Computed values

[r²SCAN+rVV10] otherwise hydrogen-terminated diamond (111), reaction PH2* → PH* + H* (decomposition of an adsorbed fragment; the group's H moves to a surface C atom that is two bonds from its site) at two neighbouring top atoms (C-PH2 and bare C), 0.88 nm² surface cell (remark: charges from the smooth valence density): q_Bader(reacting C) at the TS = -0.09 e, q_Bader(reacting P) at the TS = 0.82 e, q_Bader(reacting H) at the TS = -0.06 e